Calculated properties

- a-SiO2 with an OH site density of 4.1 sites/nm², reaction [CHO2]* + Mo(CO)6 → [CHO2]Mo(CO)5* + CO at a full inhibitor layer of HCOOH (bound by HCOOH + OH* → CHO2* + H2O; 4.1 per nm²), less one molecule per cell,, 1.45 nm² periodic slab model: rev-vdW-DF2//r²SCAN+rVV10 (remark: not checked against measurements; from a constrained structure, not a true saddle; one patch of a glass that a learned potential made; the slab has a lower form) transition-state energy (relative to the separated reactants) 0.84 eV, activation barrier (from the adsorbed state) 1.43 eV
- a-Ta2O5 with an OH site density of 4.7 sites/nm², reaction [C5H7O2]* + HfCl4 → Cl* + [C5H7O2]HfCl3* at a full inhibitor layer of acetylacetone (enol) (bound by Hacac + OH* → C5H7O2* + H2O; 3.1 per nm²), less one molecule per cell,, 1.27 nm² periodic slab model: optB88-vdW//r²SCAN+rVV10 (remark: not checked against measurements; a higher saddle may lie on the way; from a constrained structure, not a true saddle; one patch of a glass that a learned potential made; the slab has a lower form) transition-state energy (relative to the separated reactants) -0.88 eV, activation barrier (from the adsorbed state) 1.63 eV
- hydrogenated amorphous SiCN with 21 atomic percent hydrogen (simulated as Si46N32C26H28), reaction Si-C + NH3 → Si-NH2 + H-C of one molecule with one Si-C bond, scissile bond of 1.91 Å chosen to give a low-energy product, attacked Si center bearing 2 N and 2 C, departing C bearing 1 H and 3 Si, angled 84°, 114° and 122° from that bond: PBE0-D3(BJ) on r²SCAN+rVV10 geometries (remark: barely checked against measurements; the glass is a bond-switching model; this glass's gap and easiest reactions may be those of defects; probably about 0.2 eV too low, to judge by coupled cluster on molecules) transition-state energy (relative to the free gas and the empty glass) 1.16 eV, activation barrier (from the molecule's lowest state beside the bond) 0.78 eV
- a-HfO2 with an OH site density of 6.7 sites/nm², reaction O-H* + HfCp(NMe2)3 → O-Hf(C5H5)(NMe2)2* + HNMe2 (HfCp(NMe2)3 = (cyclopentadienyl)tris(dimethylamido)hafnium) at a full inhibitor layer of (dimethylamino)trimethylsilane (bound by SiMe3(NMe2) + H* → SiC3H9* + C2H7N; 2.5 per nm²), 1.19 nm² periodic slab model: optB88-vdW//r²SCAN+rVV10 (remark: not checked against measurements; a surface atom is drawn up, over an unknown barrier; an unconfirmed saddle; one patch of a glass that a learned potential made) transition-state energy (relative to the separated reactants) 0.91 eV, activation barrier (from the adsorbed state) 2.06 eV, shift of the transition-state energy by the inhibitor (inhibited less uninhibited surface, each at its best site) 2.65 eV
- clean (100)-oriented TiN surface, reaction Ru(tmm)(CO)3 → Ru(tmm)(CO)2* + CO* (Ru(tmm)(CO)3 = tricarbonyl(trimethylenemethane)ruthenium) at a full inhibitor layer of butanethiol (bound by BuSH → C4H9S* + ½ H2; 5.6 per nm²), 1.78 nm² periodic slab model: r²SCAN+rVV10 (remark: not checked against measurements; from a constrained structure, not a true saddle; the inhibitors move aside, over an unknown barrier; the reference layer relaxed to a lower form) transition-state energy (relative to the separated reactants) 5.53 eV, shift of the transition-state energy by the inhibitor (inhibited less uninhibited surface, each at its best site) 6.30 eV
- pristine Ru(0001), reaction HfCl4 → HfCl3* + Cl* at a full inhibitor layer of butylamine (bound by BuNH2 → C4H10N* + ½ H2; 2.5 per nm²), 1.57 nm² periodic slab model: r²SCAN+rVV10 (remark: not checked against measurements; the inhibitors move aside, over an unknown barrier) transition-state energy (relative to the separated reactants) -2.00 eV, shift of the transition-state energy by the inhibitor (inhibited less uninhibited surface, each at its best site) 0.82 eV, reaction energy (from the separated reactants to the adsorbed products) -2.40 eV
- organosilicate glass (SiCOH) with 25% of its bridges as Si-CH2-Si (Si32C16O48H32 model), reaction Si-C + NH3 → Si-NH2 + H-C of one molecule with one Si-C bond, scissile bond of 1.84 Å chosen to give a low-energy product, attacked Si center bearing 3 O and 1 C, departing C bearing 2 H and 2 Si, angled 106°, 111° and 117° from that bond: r²SCAN+rVV10 (remark: barely checked against measurements; the glass is a bond-switching model; probably about 0.2 eV too low, to judge by coupled cluster on molecules) transition-state energy (relative to the free gas and the empty glass) 1.90 eV, activation barrier (from the molecule's lowest state beside the bond) 2.35 eV
- amorphous Si3N4, surface groups: 4.3 NH2/nm² + 4.3 NH/nm², reaction Mo(CO)6 → MoC6O6(NH2)* (in which the surface's Si-N bond parts, with what it took from the surface in brackets) at a full inhibitor layer of HCOOH (bound by HCOOH + NH2* → CHO2* + NH3; 4.3 per nm²), 1.16 nm² periodic slab model: HSE06-D3(BJ)//r²SCAN+rVV10 (remark: not checked against measurements; its edge-sharing tetrahedra may be unusually reactive; one patch of a glass that a learned potential made; the slab has a lower form) transition-state energy (relative to the separated reactants) 0.79 eV, activation barrier (from the adsorbed state) 1.43 eV, shift of the transition-state energy by the inhibitor (inhibited less uninhibited surface, each at its best site) -0.09 eV, reaction energy (from the separated reactants to the adsorbed products) -0.74 eV
- pristine W(110), reaction HfCp(NMe2)3 → Hf(C5H5)(NMe2)2* + NMe2* (HfCp(NMe2)3 = (cyclopentadienyl)tris(dimethylamido)hafnium) at a full inhibitor layer of pyrrole (bound by pyrrole → C4H4N* + ½ H2; 4.7 per nm²), less one molecule per cell,, 1.48 nm² periodic slab model: rev-vdW-DF2//r²SCAN+rVV10 (remark: not checked against measurements; from a constrained structure, not a true saddle; the inhibitors move aside, over an unknown barrier) transition-state energy (relative to the separated reactants) 1.71 eV, activation barrier (from the adsorbed state) 2.68 eV, shift of the transition-state energy by the inhibitor (inhibited less uninhibited surface, each at its best site) 4.09 eV
- borophosphosilicate glass with three B and two P to 14 Si (modelled as Si28B6P4O75), reaction B-O + HF → B-F + H-O of one molecule with one B-O bond, mean over 3 typical bonds: rev-vdW-DF2 on r²SCAN+rVV10 geometries (remark: barely checked against measurements; the glass is a bond-switching model; probably about 0.2 eV too low, to judge by coupled cluster on molecules; at some sites the attacked bond doesn't fully break) transition-state energy (relative to the free gas and the empty glass) 0.84 eV, activation barrier (from the molecule's lowest state beside the bond) 1.29 eV
- pristine Mo(110), reaction Hf(NMe2)4 → C8H23HfN4* + H* (by C-H scission; Hf(NMe2)4 = tetrakis(dimethylamido)hafnium) at a full inhibitor layer of aniline (bound by aniline → C6H6N* + ½ H2; 2.6 per nm²), 1.54 nm² periodic slab model: rev-vdW-DF2//r²SCAN+rVV10 (remark: not checked against measurements) transition-state energy (relative to the separated reactants) 0.94 eV, activation barrier (from the adsorbed state) 1.70 eV, shift of the transition-state energy by the inhibitor (inhibited less uninhibited surface, each at its best site) 3.76 eV
- pristine Cu(111), reaction MoO2Cl2 → MoO2Cl* + Cl* at a full inhibitor layer of acetic acid (bound by AcOH → C2H3O2* + ½ H2; 6.7 per nm²), less one molecule per cell,, 1.48 nm² periodic slab model: r²SCAN+rVV10 (remark: not checked against measurements; from a constrained structure, not a true saddle; the inhibitors move aside, over an unknown barrier; the top may be a constrained point on the way into the layer) transition-state energy (relative to the separated reactants) -0.99 eV, shift of the transition-state energy by the inhibitor (inhibited less uninhibited surface, each at its best site) 0.38 eV
- hydrogenated amorphous SiCN with 39 atomic percent hydrogen (simulated as Si36N22C28H54), reaction Si-CH3 + H2S → Si-SH + CH4 of one molecule with one Si-CH3 bond, attack on Si (linked to 1 H, 3 C) with C leaving (linked to 3 H, 1 Si, at 105°/113°/114° to the breaking bond), for one representative linkage of 1.87 Å: r²SCAN on r²SCAN+rVV10 geometries (remark: barely checked against measurements; the glass is a bond-switching model; probably about 0.2 eV too low, to judge by coupled cluster on molecules; the highest of 2 saddles) transition-state energy (relative to the free gas and the empty glass) 2.31 eV, activation barrier (from the molecule's lowest state beside the bond) 2.30 eV
- 4H-SiC(000-1), otherwise H-terminated, reaction C2H4(g) → C2H4* (addition to dangling bonds; one C atom bonds to each site) at two neighbouring top atoms (bare C and bare C), 0.98 nm² simulation cell: rev-vdW-DF2//r²SCAN+rVV10 (remark: r2SCAN+rVV10 missed its lab check on barriers; a spin crossing wasn't calculated; its electronic state is in doubt) transition-state energy (relative to the separated reactants) -0.32 eV, reverse barrier 3.41 eV
- hydroxylated rutile-SnO2(110) carrying 4.7 terminal OH nm⁻² and 4.7 bridging OH nm⁻², reaction O-H* + HfCl4 → O-HfCl3* + HCl (first ligand exchange), 1.29 nm² simulation cell: HSE06-D3(BJ)//r²SCAN+rVV10 (remark: r2SCAN+rVV10 missed its lab check on barriers; a higher saddle may lie on the way; sensitive to the slab's thickness) transition-state energy (relative to the separated reactants) -1.27 eV, reverse barrier (from the adsorbed products) 0.15 eV
- amorphous WO3 with 4.1 OH/nm² (model of the native oxide on W), reaction O-H* + Ru(EtCp)2 → O-Ru(EtCp)* + EtCpH (Ru(EtCp)2 = bis(ethylcyclopentadienyl)ruthenium) at a full inhibitor layer of bis(dimethylamino)dimethylsilane (bound by SiMe2(NMe2)2 + 2 H* → SiC4H13N* + C2H7N; 2.0 per nm²), less one molecule per cell,, 1.46 nm² periodic slab model: HSE06-D3(BJ)//r²SCAN+rVV10 (remark: not checked against measurements; from a constrained structure, not a true saddle; one patch of a glass that a learned potential made) transition-state energy (relative to the separated reactants) 0.89 eV, activation barrier (from the adsorbed state) 2.08 eV, shift of the transition-state energy by the inhibitor (inhibited less uninhibited surface, each at its best site) 1.02 eV